DFT results

Within rVV10, a two-dimensional crystal of Hf<sub>3</sub>Se<sub>8</sub>Ta [P2/m, No. 10] (1-layer slab) is found to have a vacuum work function of 5.1 eV.
Within optB88-vdW, the (11-20) surface of ZrNbCAs [P-3m1] (6.7 Å film) (remark: doubtful: the differences between the cells may be largely numerical noise or rounding) is found to have a vacuum work function of 4.2 eV.